When a (110)-oriented surface of Y5AgTe4 (I4/m, #87) (outermost layer Te, subsurface Y) is calculated with r2SCAN+rVV10, the E_vac − E_F is 3.3 eV.
We ran r2SCAN on the Si–Y complex (SiZr–YZr) in monoclinic zirconia and found that its (0/−1) level relative to the valence band maximum is 0.33 eV.
When GdTa7O19 (P-6c2, #188) is calculated with r2SCAN, the distance between the nearest tantalum and oxygen atoms is 1.91 Å and the distance between the nearest gadolinium and oxygen atoms is 2.41 Å.
We ran r2SCAN on the (010) surface of ScRhGa2 (Cmcm) (ending in Sc over 2 Ga) and found that its surface energy is 1.3 J/m2.